DFT results

Task: estimate the r2SCAN result for Ca_{Mg} in BiIn₉Mg₂ (space group P4/mmm) (1 in 4).
Answer: density of states within about 0.4 eV of the Fermi level 0.422 states/eV per atom

Task: estimate the MACE-MPA-0 (machine-learned potential) result for Au₃Ba₂CuP₈ (space group C2).
Answer: energy of formation -0.4 eV/atom